Simulation summary

r²SCAN+SOC gives the (11-20) rhombohedral SrZn3 surface (No. 166) (4.3 Å slab) a workfunction of 3.43 eV.
hybrid DFT (HSE06) gives the (11-20) rhombohedral Ta3Ru4Al surface (No. 166) (10.9 Å slab) a workfunction of 4.80 eV.
v2-sregTM gives the (110) half-Heusler HoNiBi surface (4.5 Å slab) (remark: doubtful) a workfunction of 3.36 eV.
hybrid DFT (HSE06) gives the (110) surface of La5PtZn4 (P4/mmm) (7.8 Å film) a workfunction of 3.01 eV.